Mn3O4 (manganese(II,III) oxide) in Pbcm; r2SCAN+U; computed energy gap: 1.25 eV